Computed values

DFT (r2SCAN) gives monoclinic CuZnGaSe3 (#8) (remark: signs depend on the cell's orientation) a piezoelectric charge constant (d31) of 0.0 pC/N, a piezoelectric charge constant (d32) of 0.3 pC/N, a piezoelectric charge constant (d33) of 0.0 pC/N and a piezoelectric charge constant (d35) of 0.0 pC/N.

r²SCAN+rVV10 and r²SCAN predicts that tetragonal AgCu2TaSe4 (#111) (remark: signs depend on the cell's orientation) has a piezoelectric charge constant (d14) of -5.8 pC/N and a piezoelectric charge constant (d36) of -5.1 pC/N.

r²SCAN+rVV10 and r²SCAN predicts that tetragonal Cd2TeS (#122) (remark: signs depend on the cell's orientation) has a piezoelectric charge constant (d14) of -9.2 pC/N and a piezoelectric charge constant (d36) of -7.8 pC/N.

DFT (r2SCAN) predicts that Ge5Si11 (P1) (remark: signs depend on the cell's orientation) has a piezoelectric charge constant (d31) of 0.0 pC/N, a piezoelectric charge constant (d32) of 0.0 pC/N, a piezoelectric charge constant (d33) of 0.0 pC/N, a piezoelectric charge constant (d34) of 0.0 pC/N, a piezoelectric charge constant (d35) of 0.0 pC/N and a piezoelectric charge constant (d36) of 0.0 pC/N.

r²SCAN+rVV10 and r²SCAN predicts that monoclinic KPrGeSe4 (#4) (remark: signs depend on the cell's orientation) has a piezoelectric charge constant (d14) of -0.8 pC/N, a piezoelectric charge constant (d16) of 2.1 pC/N, a piezoelectric charge constant (d21) of -1.2 pC/N, a piezoelectric charge constant (d22) of -8.4 pC/N, a piezoelectric charge constant (d23) of 5.2 pC/N and a piezoelectric charge constant (d25) of -1.3 pC/N.

r²SCAN+rVV10 and r²SCAN gives stannite Ag2CdSnS4 (remark: signs depend on the cell's orientation) a piezoelectric charge constant (d14) of -21.4 pC/N and a piezoelectric charge constant (d36) of -13.5 pC/N.

DFT (r2SCAN) predicts that monoclinic SrMg3SnN4 (#8) (remark: signs depend on the cell's orientation) has a piezoelectric charge constant (d11) of 13.0 pC/N, a piezoelectric charge constant (d12) of -0.3 pC/N, a piezoelectric charge constant (d13) of -8.5 pC/N, a piezoelectric charge constant (d15) of -9.0 pC/N, a piezoelectric charge constant (d24) of 1.9 pC/N and a piezoelectric charge constant (d26) of 15.2 pC/N.

r²SCAN+rVV10 and r²SCAN predicts that trigonal CdZnTe2 (#156) (remark: signs depend on the cell's orientation) has a piezoelectric charge constant (d15) of -3.2 pC/N, a piezoelectric charge constant (d22) of 4.5 pC/N, a piezoelectric charge constant (d31) of -0.7 pC/N and a piezoelectric charge constant (d33) of 0.5 pC/N.

r²SCAN+U and HSE06 gives MgCr2O6 (Amm2) (remark: signs depend on the cell's orientation) a piezoelectric charge constant (d15) of -7.4 pC/N, a piezoelectric charge constant (d24) of -12.3 pC/N, a piezoelectric charge constant (d31) of 0.0 pC/N, a piezoelectric charge constant (d32) of -3.4 pC/N and a piezoelectric charge constant (d33) of 5.9 pC/N.

DFT (r2SCAN) gives orthorhombic Mg3WN4 (#31) (remark: signs depend on the cell's orientation) a piezoelectric charge constant (d15) of 2.5 pC/N, a piezoelectric charge constant (d24) of 3.8 pC/N, a piezoelectric charge constant (d31) of 5.7 pC/N, a piezoelectric charge constant (d32) of 5.2 pC/N and a piezoelectric charge constant (d33) of -14.3 pC/N.

r²SCAN+rVV10 and r²SCAN gives orthorhombic K2S5 (#19) (remark: signs depend on the cell's orientation) a piezoelectric charge constant (d14) of 7.4 pC/N, a piezoelectric charge constant (d25) of -8.2 pC/N and a piezoelectric charge constant (d36) of -1.3 pC/N.

PBEsol+U gives Ag3InF8 (P1) (remark: signs depend on the cell's orientation) a piezoelectric charge constant (d11) of -1.5 pC/N, a piezoelectric charge constant (d12) of 1.6 pC/N, a piezoelectric charge constant (d13) of -0.2 pC/N, a piezoelectric charge constant (d14) of 2.5 pC/N, a piezoelectric charge constant (d15) of 3.0 pC/N and a piezoelectric charge constant (d16) of 1.1 pC/N.